Computed values

According to r2SCAN with HSE06 band edges, interstitial B in orthorhombic B (boron) (Pnnm) (in the growth that favours it most) (remark: further charges may be stable) has a defect formation energy of the +3 charge state for E$_F$ at the valence band edge of 1.69 eV, a defect formation energy of the +2 charge state for E$_F$ at the valence band edge of 2.10 eV, a defect formation energy of the +1 charge state for E$_F$ at the valence band edge of 2.59 eV and a defect formation energy of the 0 charge state for E$_F$ at the valence band edge of 4.76 eV. At the r2SCAN+rVV10 with HSE06 band edges level, interstitial H in YAgTe2 (P-421m) (in the growth that favours it most) shows a defect formation energy of the +1 charge state for E$_F$ at the valence band edge of 1.32 eV, a defect formation energy of the 0 charge state for E$_F$ at the valence band edge of 2.09 eV and a defect formation energy of the -1 charge state for E$_F$ at the valence band edge of 2.64 eV. According to r2SCAN with HSE06 band edges, Mg-site Al in trigonal Mg$_4$Nb$_2$O$_9$ (P$\bar{3}$c1) (site 4d at 1/3 2/3 0.31, in the growth that favours it most) (remark: further charges may be stable) has a defect formation energy of the +1 charge state for E$_F$ at the valence band edge of -3.40 eV and a defect formation energy of the 0 charge state for E$_F$ at the valence band edge of 0.84 eV. According to r2SCAN+rVV10 with HSE06 band edges, P-site Si in InP (indium phosphide) (in the growth that favours it most) has a defect formation energy of the 0 charge state for E$_F$ at the valence band edge of 1.58 eV and a defect formation energy of the -1 charge state for E$_F$ at the valence band edge of 1.77 eV. According to r2SCAN with HSE06 band edges, interstitial Sc in rhombohedral copper scandium oxide (in the growth that favours it most) has a defect formation energy of the +3 charge state for E$_F$ at the valence band edge of 1.88 eV. According to r2SCAN+rVV10 with HSE06 band edges, Mo-site Ni in molybdenite (molybdenum disulfide) (P6$_3$/mmc) (in the growth that favours it most) (remark: The perfect crystal gains by a distortion that a defect or a carrier set off in another calculation, so it is probably unstable at 0 K, and these numbers are for the undistorted form) has a defect formation energy of the +1 charge state for E$_F$ at the valence band edge of 3.04 eV, a defect formation energy of the 0 charge state for E$_F$ at the valence band edge of 3.07 eV, a defect formation energy of the -1 charge state for E$_F$ at the valence band edge of 3.69 eV, a defect formation energy of the -2 charge state for E$_F$ at the valence band edge of 4.91 eV, a defect formation energy of the -3 charge state for E$_F$ at the valence band edge of 6.73 eV and a defect formation energy of the -4 charge state for E$_F$ at the valence band edge of 8.68 eV. At the r2SCAN+rVV10 with HSE06 band edges level, interstitial O in antiperovskite Sr$_3$GeO (Pnma) (in the growth that favours it most) (remark: further charges may be stable) shows a defect formation energy of the 0 charge state for E$_F$ at the valence band edge of 1.38 eV, a defect formation energy of the -1 charge state for E$_F$ at the valence band edge of 2.33 eV and a defect formation energy of the -2 charge state for E$_F$ at the valence band edge of 3.08 eV. According to r2SCAN with HSE06 band edges, a N-on-In antisite defect in trigonal InGa$_3$N$_4$ (P3m1) (in equilibrium with the phases into which the crystal would decompose) has a defect formation energy of the +2 charge state for E$_F$ at the valence band edge of 2.62 eV, a defect formation energy of the +1 charge state for E$_F$ at the valence band edge of 3.07 eV, a defect formation energy of the 0 charge state for E$_F$ at the valence band edge of 4.37 eV and a defect formation energy of the -1 charge state for E$_F$ at the valence band edge of 6.99 eV. At the r2SCAN with HSE06 band edges level, Ho on Cd's site in MgCd2ZnO4 (Imma) (site 4d at 0.25 0.25 0.75, in the growth that favours it most) (remark: further charges may be stable) shows a defect formation energy of the +1 charge state for E$_F$ at the valence band edge of -1.70 eV and a defect formation energy of the 0 charge state for E$_F$ at the valence band edge of 0.21 eV. According to r2SCAN with HSE06 band edges, Si-site Ca in 3C-silicon carbide (in the growth that favours it most) has a defect formation energy of the +2 charge state for E$_F$ at the valence band edge of 5.45 eV, a defect formation energy of the +1 charge state for E$_F$ at the valence band edge of 5.29 eV, a defect formation energy of the 0 charge state for E$_F$ at the valence band edge of 6.25 eV, a defect formation energy of the -1 charge state for E$_F$ at the valence band edge of 7.69 eV and a defect formation energy of the -2 charge state for E$_F$ at the valence band edge of 9.65 eV. At the r2SCAN with HSE06 band edges level, S-site N in monoclinic Cu$_2$ZnIn$_2$S$_5$ (Cm) (site 2a at 0.3 0 0.53, in the growth that favours it most) shows a defect formation energy of the 0 charge state for E$_F$ at the valence band edge of 2.42 eV and a defect formation energy of the -1 charge state for E$_F$ at the valence band edge of 2.51 eV. According to r2SCAN with HSE06 band edges, Mo-site Mn in scheelite-type calcium molybdate (in the growth that favours it most) (remark: further charges may be stable) has a defect formation energy of the +1 charge state for E$_F$ at the valence band edge of 0.04 eV, a defect formation energy of the 0 charge state for E$_F$ at the valence band edge of 1.65 eV, a defect formation energy of the -1 charge state for E$_F$ at the valence band edge of 4.22 eV and a defect formation energy of the -3 charge state for E$_F$ at the valence band edge of 14.90 eV. At the r2SCAN with HSE06 band edges level, interstitial O in monoclinic Ga$_4$SiO$_8$ (C2/m) (in the growth that favours it most) shows a defect formation energy of the +1 charge state for E$_F$ at the valence band edge of 1.52 eV, a defect formation energy of the 0 charge state for E$_F$ at the valence band edge of 3.33 eV, a defect formation energy of the -1 charge state for E$_F$ at the valence band edge of 5.64 eV and a defect formation energy of the -2 charge state for E$_F$ at the valence band edge of 7.56 eV. According to r2SCAN with HSE06 band edges, V vacancy in BiVO4 (Pbcn) (in the growth that favours it most) (remark: further charges may be stable) has a defect formation energy of the -3 charge state for E$_F$ at the valence band edge of 10.28 eV and a defect formation energy of the -5 charge state for E$_F$ at the valence band edge of 13.62 eV. According to r2SCAN with HSE06 band edges, a F-on-O antisite defect in tetragonal Sr$_6$Al$_7$O$_{16}$F (I$\bar{4}$2d) (site 16e at 0.07 0.19 0.31, in the growth that favours it most) has a defect formation energy of the +1 charge state for E$_F$ at the valence band edge of -3.31 eV, a defect formation energy of the 0 charge state for E$_F$ at the valence band edge of 1.86 eV and a defect formation energy of the -1 charge state for E$_F$ at the valence band edge of 6.46 eV. At the r2SCAN with HSE06 band edges level, Ge-site Ni in trigonal Ge$_3$N$_4$ (germanium nitride) (P31c) (site 6c at 0.08 0.51 0, in equilibrium with the phases into which the crystal would decompose) (remark: further charges may be stable) shows a defect formation energy of the +2 charge state for E$_F$ at the valence band edge of 3.85 eV, a defect formation energy of the +1 charge state for E$_F$ at the valence band edge of 3.69 eV, a defect formation energy of the 0 charge state for E$_F$ at the valence band edge of 4.14 eV, a defect formation energy of the -1 charge state for E$_F$ at the valence band edge of 5.39 eV and a defect formation energy of the -2 charge state for E$_F$ at the valence band edge of 8.37 eV.